{"formula": "Au2BiInSn", "sg": "C2/m", "case": "tin-119 Mössbauer spectra", "xc": "r2SCAN+rVV10", "isomer shift against CaSnO3 or SnO2 (Sn) [mm/s]": 2.55, "quadrupole splitting (Sn) [mm/s]": -0.26, "field gradient Vzz (Sn) [×10²¹ V/m²]": 2.98, "field gradient's asymmetry (Sn)": 0.50}